DFT results

When demicheleite-(Cl) (BiSCl) (space group Pnma) is calculated with r²SCAN, the optical dielectric constant calculated with r2SCAN is 6.71. When ZrPtGe (space group F-43m) is calculated with r²SCAN, the optical dielectric constant calculated with r2SCAN is 15.72. When SrYSi4N7 (space group P63mc) is calculated with r²SCAN, the optical dielectric constant calculated with r2SCAN is 4.71. When ThZnAsN (space group R-3m) is calculated with r²SCAN, the optical dielectric constant calculated with r2SCAN is 10.54. When calcium magnesium tungstate (Ca2MgWO6) (space group P21/c) is calculated with r²SCAN, the optical dielectric constant calculated with r2SCAN is 4.09. When CsAuF6 (space group R-3) is calculated with r²SCAN, the optical dielectric constant calculated with r2SCAN is 2.43. When lithium zinc silicate (Li2ZnSiO4) (space group Pc) is calculated with r²SCAN, the optical dielectric constant calculated with r2SCAN is 2.84. When Tl2Cu2GeS4 (space group P2/c) is calculated with r²SCAN, the optical dielectric constant calculated with r2SCAN is 9.09.